Calculated properties

H/Si(001)-(2×1), band of the symmetric B-H stretch of BH2 bonded to two Ge (one mode per cell) at the reacting site after the step BH3(g) + H* → BH2* + H2(g) (at a surface Ge atom next to Ge), lateral cell size 2.4 nm² by rev-vdW-DF2 (remark: the product may have lower forms) -> mean internuclear distance r of the bonds taking part in the stretch 1.207 angstrom
hydroxylated (101) face of α-cristobalite SiO2 with 4.9 OH nm⁻² present as single silanols, band of the O-H stretch of weakly hydrogen-bonded OH bonded to Si (one mode per cell) at the reacting site after the step O-H* + SiH3(NiPr2) → O-SiH3* + HNiPr2, lateral cell size 1.6 nm² by PBEsol (remark: the product may have lower forms) -> mean internuclear distance r of the bonds taking part in the stretch 0.979 angstrom